Calculated properties

ordered SnS1.5Se0.5 [R-3m] by PET-OMAD-S (machine-learned potential) → formation enthalpy -0.41 eV per atom
Sn3Si [P-4m2] by r²SCAN → mixing enthalpy (reference states: Si and Sn, both in space group Fd-3m) 110.9 meV per atom
ordered YGa0.5In0.5N2 (11-20) [R-3m], 8.4 Å film by r²SCAN → calculated E_g 1.13 eV
ε-InSe [P-6m2], neutral H interstitial, under -2% of biaxial strain in the (0001) plane, 32-atom cell, In-rich by PBE+D3(BJ) → formation energy E_f 1.49 eV